Computed values

r²SCAN+rVV10 run on unsupported 4-cation-layer ZrO2 (001) slab cleaved from the antipolar Pbca phase, hkl relative to a 10.1 Å × 5.3 Å × 5.1 Å cell, unpassivated (remark: not checked against measurements; it may have no barrier to the lower form; only metastable) finished: average cation Bader charge in cation layer 1 from the surface (averaged over both surfaces) = 2.59 e, average cation Bader charge in cation layer 2 from the surface (averaged over both surfaces) = 2.68 e
r²SCAN+rVV10 run on a free-standing (001) film of 6 cation layers cut from polar orthorhombic (Pca21) Hf0.5Zr0.5O2, polar axis c, Hf and Zr in alternate planes, at +3% biaxial strain, bare, faces named by its polarization as cut (remark: not checked against measurements; the film left that phase as it relaxed, and what it became depends on the search) finished: average Bader charge on the cations of cation plane 1, counting from the surface with positive polarization charge = 2.58 e, average Bader charge on the cations of cation plane 2, counting from the surface with positive polarization charge = 2.65 e, average Bader charge on the cations of cation plane 3, counting from the surface with positive polarization charge = 2.66 e, average Bader charge on the cations of cation plane 4, counting from the surface with positive polarization charge = 2.66 e, average Bader charge on the cations of cation plane 5, counting from the surface with positive polarization charge = 2.65 e, average Bader charge on the cations of cation plane 6, counting from the surface with positive polarization charge = 2.58 e
r²SCAN+rVV10 run on vacuum-separated HfO2 (111) slab containing 5 cation planes and constructed from the non-centrosymmetric orthorhombic structure (space group Pca2_1), c as the polar axis, 2 surface oxygen exchanged one-for-one for NH on each side per 45 Å² cell (remark: not checked against measurements) finished: average Bader charge on the cations of cation plane 1, counting from the surface with positive polarization charge = 2.60 e, average Bader charge on the cations of cation plane 2, counting from the surface with positive polarization charge = 2.66 e, average Bader charge on the cations of cation plane 3, counting from the surface with positive polarization charge = 2.65 e, average Bader charge on the cations of cation plane 4, counting from the surface with positive polarization charge = 2.63 e, average Bader charge on the cations of cation plane 5, counting from the surface with positive polarization charge = 2.62 e